compound	symmetry	system	functional	remark	result
Sc2Pd2Ge3 (scandium palladium germanide)	Cmcm, orthorhombic	-	DFT (LDA)	-	mean density of states in a window of roughly ±0.4 eV centred on EF 0.465 states/eV per atom
Ba-Ag-Al-Sn compound BaAgAlSn2	C2, monoclinic	-	DFT-PBEsol	-	mean density of states in a window of roughly ±0.4 eV centred on EF 0.329 states/eV per atom
Pd-Ag compound Pd5Ag4	I4/mmm, tetragonal	neutral point defect V(Ag), 27-atom cell	TM	-	mean density of states in a window of roughly ±0.4 eV centred on EF 0.768 states/eV per atom
Fe6Ga4Si5Ge3	Amm2, orthorhombic	-	DFT-r2SCAN	-	mean density of states in a window of roughly ±0.4 eV centred on EF 0.347 states/eV per atom; excess enthalpy over a mechanical mixture of Cmcm Fe3Ga2Si4 and Cmcm Fe3Ga2Ge4 26.83 meV atom⁻¹
Mo2V2S5Te3	P3m1, trigonal	point defect I(Te) (site 1 of 3), 1 in 9	DFT-HSE06	-	mean density of states in a window of roughly ±0.4 eV centred on EF 0.174 states/eV per atom; degree of spin polarisation around EF 34.80 %; net spin magnetization integrated over the cell 6.733 Bohr magnetons; largest local spin magnetic moment μ_spin 1.347 Bohr magnetons
Mn-Rh-Bi compound MnRhBi3	C2/m, monoclinic	point defect Zn(Mn) (10-fold site), 1 in 6	DFT-PBEsol	-	mean density of states in a window of roughly ±0.4 eV centred on EF 0.527 states/eV per atom; degree of spin polarisation around EF -5.14 %; net spin magnetization integrated over the cell 18.05 Bohr magnetons; largest local spin magnetic moment μ_spin 3.912 Bohr magnetons
AgCu2MnSe4 (silver copper manganese selenide)	I-42m, tetragonal	-	optB88-vdW	-	mean density of states in a window of roughly ±0.4 eV centred on EF 0.505 states/eV per atom; degree of spin polarisation around EF 47.63 %; largest local spin magnetic moment μ_spin 2.525 Bohr magnetons
CaLaPd5As2 (calcium lanthanum palladium arsenide)	P4/mmm, tetragonal	-	rev-vdW-DF2	-	mean density of states in a window of roughly ±0.4 eV centred on EF 0.335 states/eV per atom
BiNiF6 (bismuth nickel fluoride)	R-3, rhombohedral	-	DFT-PBEsol	-	mean density of states in a window of roughly ±0.4 eV centred on EF 0.340 states/eV per atom; largest local spin magnetic moment μ_spin 0.885 Bohr magnetons
Zr3S (zirconium sulfide)	Cmcm, orthorhombic	point defect P(S), 1 in 6	DFT-HSE06	-	mean density of states in a window of roughly ±0.4 eV centred on EF 0.452 states/eV per atom
Zr6RuBi2	P31m	Ta substituting for Zr (13-fold site), 1 in 18	r²SCAN+SOC	-	mean density of states in a window of roughly ±0.4 eV centred on EF 0.825 states/eV per atom
Mg-Ga-Al compound Mg6GaAl	P4/mmm, tetragonal	-	DFT-PBEsol	doubtful	mean density of states in a window of roughly ±0.4 eV centred on EF 0.379 states/eV per atom
InGaNAs	Pmm2, orthorhombic	-	DFT-HSE06	-	mean density of states in a window of roughly ±0.4 eV centred on EF 0.102 states/eV per atom
Pd3Se (palladium selenide)	Cmcm, orthorhombic	point defect Br(Se), 1 in 8	HISS	-	mean density of states in a window of roughly ±0.4 eV centred on EF 0.256 states/eV per atom
PdCoGe (palladium cobalt germanide)	P4/nmm, tetragonal	-	MS-PBEl	-	mean density of states in a window of roughly ±0.4 eV centred on EF 0.522 states/eV per atom; degree of spin polarisation around EF -56.81 %; largest local spin magnetic moment μ_spin 0.956 Bohr magnetons
LuB2C2	P4/mbm, tetragonal	point defect N(C), 25% N	DFT-PBEsol	-	mean density of states in a window of roughly ±0.4 eV centred on EF 0.168 states/eV per atom